With r²SCAN+rVV10, we obtain for the reaction Al-O + H2 → Al-H + H-O of one molecule with one Al-O bond in amorphous Al2O3 (at one 1.79 Å bond picked as typical, with the attacked Al bonded to 5 O, and the leaving O to 3 Al at angles of 121° and 129° to the bond, in the product) (remark: a learned potential made the glass; other bonds change too; the attacked bond doesn't fully break) a distance between the attacked Al and the leaving O of 1.89 angstrom, a separation between the Al under attack and the incoming molecule's attacking H of 1.85 angstrom, a distance between the attacking H of the molecule and the transferred H of 3.05 angstrom and a distance between the leaving-group oxygen and the transferring hydrogen of 0.97 angstrom. With r²SCAN+rVV10, we obtain for the reaction Al-O + NH3 → Al-NH2 + H-O of one molecule with one Al-O bond in glassy Zr2Al2O7 (at one 1.79 Å bond picked for a low product, with the attacked Al bonded to 4 O, and the leaving O to 2 Al and 1 Zr at angles of 112° and 135° to the bond, with the molecule beside it, before it reacts) (remark: a learned potential made the glass; other bonds change too) a distance between the attacked Al and the leaving O of 1.82 angstrom, an Al···N separation of the attacked centre and the guest molecule's N of 2.65 angstrom, an internuclear distance r from the transferred H to the N of the attacking molecule of 1.02 angstrom and a distance between the leaving-group oxygen and the transferring hydrogen of 3.04 angstrom. Calculations on the reaction Al-O + HF → Al-F + H-O of one molecule with one Al-O bond in glassy Al2SiO5 (at one 1.7 Å bond picked for a low transition state and for a low product, with the attacked Al bonded to 4 O, and the leaving O to 2 Al at an angle of 126° to the bond, in the product) with r²SCAN+rVV10 (remark: a learned potential made the glass; other bonds change too; the molecule falls apart with no barrier; the attacked bond doesn't fully break) yield a distance between the attacked Al and the leaving O of 1.86 angstrom, an Al···F separation of the attacked centre and the guest molecule's F of 1.89 angstrom, an internuclear distance r from the transferred H to the F of the attacking molecule of 2.13 angstrom and a distance between the leaving-group oxygen and the transferring hydrogen of 0.98 angstrom.